Computed values

At the r2SCAN+rVV10//rev-vdW-DF2 level, the reaction Rh(EtCp)(chd)* + O* → Rh(chd)* + cyclo[C(CH2CH3)(O)CHCHCHCH]* on Rh(211) precovered with 7.9 O per nm² (1.78 nm² cell, chd: 1,3-cyclohexadiene) (remark: the same calculation in rev-vdW-DF2 missed its lab check on clean surfaces' barriers; the layer rearranges into a higher form than its reference, and a lower one may exist; an adsorbate's ring lies on the surface, and has nearly left its metal; the surface itself rearranges; DFT didn't follow the whole path; the slab's lower magnetic state isn't used) shows an E_a relative to separately adsorbed reactants of 1.68 eV.
According to r2SCAN+rVV10//rev-vdW-DF2, the reaction HfCpNCl* + H* → HfCpN* + HCl* on Hf/N-terminated HfN(100) (remark: the same calculation in rev-vdW-DF2 missed its lab check; only an estimate, as no saddle converged; a reactant or product has no intact minimum) has an E_a relative to separately adsorbed reactants of 4.04 eV.